Ir6NbW (P-6m2) by DFT (r2SCAN) → formation energy from the elements -0.53 eV per atom
Nb2PdNiZn2In2 (P-4m2) by DFT (LDA) → formation energy from the elements -0.04 eV per atom